crystal & case & functional & remark & energy of the unreacted molecule adjacent to the bond vs. the isolated molecule and guest-free glass [eV] \\
\hline
vitreous Hf2Si2O5N2 & reaction Si-O + H2 → Si-H + H-O of one molecule with one Si-O bond, one representative site, d(Si–O) = 1.63 Å, ∠Si–O–Si = 132°, attacked Si bound to 1 O + 3 N, leaving O to 2 Si & rev-vdW-DF2 on r2SCAN+rVV10 geometries & not checked against measurements; a learned potential made the glass; the search is unsure in glasses with a metal & -0.16 \\
vitreous GeSe2 & reaction Ge-Se + H2O → Ge-OH + H-Se of one molecule with one Ge-Se bond, at one 2.4 Å bond picked for a low product, with the attacked Ge bonded to 4 Se, and the leaving Se to 1 Se and 1 Ge at an angle of 108° to the bond & PBE0-D3(BJ) on r2SCAN+rVV10 geometries & not checked against measurements; a learned potential made the glass & -0.15 \\
bridged organosilica glass (SiCOH) with 25% CH2 and 75% O bridges (simulated as Si32C16O48H32) & reaction Si-C + HBr → Si-Br + H-C of one molecule with one Si-C bond, one bond chosen for product stability, 1.87 Å long, coordination 2 O + 2 C at the attacked Si and 2 H + 2 Si at the leaving C, angles to the bond at that C 103°, 114°, 116° & PBE0-D3(BJ) on r2SCAN+rVV10 geometries & not checked against measurements; the glass is a bond-switching model & -0.46 \\
vitreous Al3O3N & reaction Al-O + HBr → Al-Br + H-O of one molecule with one Al-O bond, one typical site, r(Al–O) = 1.76 Å, CN of attacked Al = 2 O + 2 N, CN of leaving O = 3 Al, θ(Al–O–Al) = 93°, 137° from the reacting bond & r2SCAN+rVV10 & not checked against measurements; a learned potential made the glass; other bonds change too; the search is unsure in glasses with a metal & 4.51 \\
vitreous Zr2Al2O7 & reaction Zr-O + NH3 → Zr-NH2 + H-O of one molecule with one Zr-O bond, one representative bond of length 2.17 Å between the attacked Zr (bound to 8 O) and the departing O (bound to 1 Al and 2 Zr, at 97° and 112° to the bond) & rev-vdW-DF2 on r2SCAN+rVV10 geometries & not checked against measurements; a learned potential made the glass; other bonds change too; the search is unsure in glasses with a metal & 1.30 \\
x = 1.75 composition of a-SiOₓ modeled by Si40O70 & reaction Si-Si + HBr → Si-Br + H-Si of one molecule with one Si-Si bond, one bond (d = 2.3 Å) picked for its low-lying product, attacked Si with 3 O and 1 Si neighbours, leaving Si with 3 O and 1 Si neighbours at 110°, 110°, 111° to the bond & r2SCAN on r2SCAN+rVV10 geometries & not checked against measurements; the glass is a bond-switching model & 1.46 \\
amorphous SiOₓ with x = 1.5 (modelled as Si44O66) & reaction Si-O + NH3 → Si-NH2 + H-O of one molecule with one Si-O bond, at one 1.61 Å bond picked as typical, with the attacked Si bonded to 4 O, and the leaving O to 2 Si at an angle of 165° to the bond & rev-vdW-DF2 on r2SCAN+rVV10 geometries & not checked against measurements; the glass is a bond-switching model; other bonds change too & -0.58 \\
amorphous SiOCN with 11 at.% H (Si40O40N18C10H14 model) & reaction Si-O + CH3OH → Si-OCH3 + H-O of one molecule with one Si-O bond, breaking one 1.63 Å bond, chosen for its low saddle-point energy, between an attacked Si with 4 O ligands and a leaving O linking 2 Si at an angle of 156° & r2SCAN on r2SCAN+rVV10 geometries & not checked against measurements; the glass is a bond-switching model & -0.45 \\